According to r²SCAN on a learned potential's paths, Al migration by the interstitial mechanism in Os4Al13 in C2/m (path: the easiest that leads in all three directions) has a migration energy for three-dimensional diffusion of 1.36 eV.
At the r²SCAN+rVV10 on a learned potential's paths level, diffusion of interstitial Se in alpha-stannous selenide (path: the easiest that leads in all three directions) shows a migration energy for three-dimensional diffusion of 0.45 eV.